Simulation summary

RPBE//rev-vdW-DF2 run on the reaction Ir(C2H4)2Cp(g) + 19/2 H2(g) → Ir(s) + C2H4(g) + 7 CH4(g) (remark: this method missed its lab check, putting depositions too far uphill) finished: electronic contribution to the reaction energy = -9.26 eV, Δ_rG at 200 °C, p_i = 1 bar for every gas = -6.93 eV, Δ_rG at 300 °C, p_i = 1 bar for every gas = -6.73 eV, Δ_rG at 400 °C, p_i = 1 bar for every gas = -6.50 eV
RPBE//rev-vdW-DF2 run on reaction Ru(cymene)(chd)(g) + 43/2 O2(g) → Ru(s) + 16 CO2(g) + 11 H2O(g), chd: 1,3-cyclohexadiene, cymene: p-cymene (remark: this method missed its lab check, putting depositions too far uphill) finished: electronic contribution to the reaction energy = -87.55 eV, Δ_rG at 200 °C, p_i = 1 bar for every gas = -89.88 eV, Δ_rG at 300 °C, p_i = 1 bar for every gas = -90.47 eV, Δ_rG at 400 °C, p_i = 1 bar for every gas = -91.06 eV
RPBE//rev-vdW-DF2 run on reaction Mo((CH3)3CN)2(N(CH3)2)2(g) + 3 CH3CH(CH3)OH(g) → Mo(s) + 3 CH3C(CH3)O(g) + 4 CH3NCH2(g) + 4 CH4(g) (remark: this method missed its lab check, putting depositions too far uphill) finished: electronic contribution to the reaction energy = 2.06 eV, Δ_rG at 200 °C, p_i = 1 bar for every gas = -4.01 eV, Δ_rG at 300 °C, p_i = 1 bar for every gas = -5.11 eV, Δ_rG at 400 °C, p_i = 1 bar for every gas = -6.21 eV
r2SCAN+rVV10//rev-vdW-DF2 run on the reaction TiCpCl3(g) + 5/2 [AlCl3]2(g) + 15/2 H2(g) → Al3Ti(s) + AlCp(g) + AlCl3(g) + 15 HCl(g) (remark: this method missed its lab check, putting depositions too far uphill) finished: electronic contribution to the reaction energy = 20.49 eV, Δ_rG at 200 °C, p_i = 1 bar for every gas = 16.07 eV, Δ_rG at 300 °C, p_i = 1 bar for every gas = 15.18 eV, Δ_rG at 400 °C, p_i = 1 bar for every gas = 14.30 eV
RPBE//rev-vdW-DF2 run on reaction Rh(acac)(cod)(g) + 11 NH3(g) → Rh(s) + 11 HCN(g) + 2 CO(g) + 41/2 H2(g), acac: acetylacetonate, cod: 1,5-cyclooctadiene (remark: this method missed its lab check, putting depositions too far uphill) finished: electronic contribution to the reaction energy = 24.98 eV, Δ_rG at 200 °C, p_i = 1 bar for every gas = 6.01 eV, Δ_rG at 300 °C, p_i = 1 bar for every gas = 3.07 eV, Δ_rG at 400 °C, p_i = 1 bar for every gas = 0.09 eV
r2SCAN+rVV10//rev-vdW-DF2 run on the reaction 16/3 RuAl(s) + [RuCl2(CO)3]2(g) → 2 Al2O3(s) + 4/3 AlCl3(s) + 22/3 Ru(s) + 6 C(s) (remark: this method missed its lab check, putting depositions too far uphill) finished: electronic contribution to the reaction energy = -21.89 eV, Δ_rG at 200 °C, p_i = 1 bar for every gas = -19.38 eV, Δ_rG at 300 °C, p_i = 1 bar for every gas = -18.87 eV, Δ_rG at 400 °C, p_i = 1 bar for every gas = -18.35 eV
RPBE//rev-vdW-DF2 run on reaction Ta((CH3)3CN)(N(CH3)2)3(g) + 9/2 [AlH(CH3)2]2(g) → Al3Ta(s) + 6 Al(CH3)3(g) + (CH3)3CNH2(g) + 3 CH3NCH2(g) + 5 H2(g) (remark: this method missed its lab check, putting depositions too far uphill) finished: electronic contribution to the reaction energy = 4.53 eV, Δ_rG at 200 °C, p_i = 1 bar for every gas = -2.63 eV, Δ_rG at 300 °C, p_i = 1 bar for every gas = -3.97 eV, Δ_rG at 400 °C, p_i = 1 bar for every gas = -5.32 eV
r2SCAN+rVV10//rev-vdW-DF2 run on reaction Ti(N(CH3)2)4(g) + 3 SiH3Cl(g) → TiSi2(s) + SiHCl3(g) + 4 CH3NCH2(g) + 6 H2(g) (remark: this method missed its lab check, putting depositions too far uphill) finished: electronic contribution to the reaction energy = 5.08 eV, Δ_rG at 200 °C, p_i = 1 bar for every gas = 0.10 eV, Δ_rG at 300 °C, p_i = 1 bar for every gas = -0.77 eV, Δ_rG at 400 °C, p_i = 1 bar for every gas = -1.65 eV
rev-vdW-DF2 run on reaction Co(CO)3(NO)(g) + Si2H6(g) → CoSi2(s) + 3 CO(g) + 3 H2(g) + NO(g) (remark: this method missed its lab check, putting depositions too far uphill) finished: electronic contribution to the reaction energy = 1.96 eV, Δ_rG at 200 °C, p_i = 1 bar for every gas = -1.21 eV, Δ_rG at 300 °C, p_i = 1 bar for every gas = -1.81 eV, Δ_rG at 400 °C, p_i = 1 bar for every gas = -2.40 eV
optB88-vdW//rev-vdW-DF2 run on the reaction 5 IrSi(s) + Ir(acac)3(g) → 2 Ir3Si(s) + 3 SiO2(s) + 39/4 C(s) + 21/4 CH4(g), acac: acetylacetonate (remark: this method missed its lab check, putting depositions too far uphill) finished: electronic contribution to the reaction energy = -16.14 eV, Δ_rG at 200 °C, p_i = 1 bar for every gas = -18.26 eV, Δ_rG at 300 °C, p_i = 1 bar for every gas = -18.63 eV, Δ_rG at 400 °C, p_i = 1 bar for every gas = -18.98 eV
r2SCAN+rVV10//rev-vdW-DF2 run on reaction 3 [AlH(CH3)2]2(g) + 1/2 [ScI3]2(g) → Al3Sc(s) + 3 AlI(g) + 3 H2(g) + 12 CH3(g) (remark: this method missed its lab check, putting depositions too far uphill) finished: electronic contribution to the reaction energy = 27.53 eV, Δ_rG at 200 °C, p_i = 1 bar for every gas = 16.73 eV, Δ_rG at 300 °C, p_i = 1 bar for every gas = 14.77 eV, Δ_rG at 400 °C, p_i = 1 bar for every gas = 12.82 eV
r2SCAN+rVV10//rev-vdW-DF2 run on the reaction Rh(C2H4)2Cp(g) + AlCl3(g) + 2 H2(g) → RhAl(s) + CpH(g) + 2 C2H4(g) + 3 HCl(g) (remark: this method missed its lab check, putting depositions too far uphill) finished: electronic contribution to the reaction energy = 1.29 eV, Δ_rG at 200 °C, p_i = 1 bar for every gas = -0.22 eV, Δ_rG at 300 °C, p_i = 1 bar for every gas = -0.54 eV, Δ_rG at 400 °C, p_i = 1 bar for every gas = -0.84 eV